First-principles data

diamond cubic Si (Fd-3m), complex of substitutional indium and substitutional boron, charge -1, spin 1/2, about C3v symmetry, nucleus: Si with 3 Si at 2.32 to 2.35 Å and 1 In at 2.56 Å, 4.19 Å from the atom with the most spin, mean of 3 alike
functional: PBEsol on HSE06 geometries
site spin magnetisation (Voronoi-cell integration): 0.019 electrons